Cu4Co10VTa in Cmmm; BEEF-vdW (remark: doubtful); net magnetization: 0.66 μB per atom
FeCa4O5 in I4/m, (001) slab, t_film = 9.4 Å; DFT-HSE06; net magnetization: 0.40 μB per atom
RhNi4 in I4/mmm; DFT-r2SCAN; net magnetization: 0.80 μB per atom
Ga4Co5Mg in P4/mmm, (101) slab, t_film = 11.2 Å; GAM; net magnetization: 0.18 μB per atom
GaFeCsF6 in P312; r2SCAN+rVV10; net magnetization: 0.44 μB per atom
AlFeMnMo in F-43m, (110) slab, t_film = 4.1 Å; DFT-PBEsol; net magnetization: 0.79 μB per atom
Ru3VSi2 in P4/mmm; rMS-RPBEl (remark: doubtful); net magnetization: 0.16 μB per atom
CoPtCu4 in P-3m1; optPBE-vdW; net magnetization: 0.25 μB per atom
FeSr2O3 in Immm; DFT-HSE06; net magnetization: 0.67 μB per atom
Ag3Ti2 in P4/nmm, (110) slab, t_film = 9.4 Å; DFT-r2SCAN; net magnetization: 0.37 μB per atom
VTi2HfSe8 in P2/m, free-standing 2D crystal, 2-layer slab; r2SCAN+D3(BJ); net magnetization: 0.10 μB per atom
Ni5Co4 in I4/mmm, (100) slab, t_film = 7.4 Å; DFT-r2SCAN; net magnetization: 1.27 μB per atom
Pt4NiAl2Co3 in Amm2; r2SCAN+rVV10; net magnetization: 0.66 μB per atom
Pt2Co in I4/mmm; v2-sregTM; net magnetization: 0.86 μB per atom
half-Heusler SnPtMn in F-43m; DFT-HSE06; net magnetization: 1.44 μB per atom [lab value: saturation moment per atom 1.17 μB (ground state)]
GdKS2 in R-3m; DFT-r2SCAN; net magnetization: 1.75 μB per atom